Simulation summary

Crystal	Case	Theory	Remark	Reactive adsorption energy relative to the gas-phase molecule (negative = exothermic) [eV]
Si2Cl6 on clean Si(100)-p(2×2) with buckled dimers	coverage 0.85 per nm², reacted: split into Si2Cl5 (on Si) and Cl (on Si), 1 Si-Cl bond opened	HSE06-D3//r²SCAN+rVV10	the same calculation in r2SCAN+rVV10 missed its lab check; other products may be lower	-3.11
CH2 on the (0001) face of low-quartz SiO2 bearing 9.7 geminal silanol groups per nm²	coverage 0.70 per nm², reacted: CH3O (with OH from the surface, on Si)	r²SCAN+rVV10	this method missed its lab check; other products may be lower	-2.53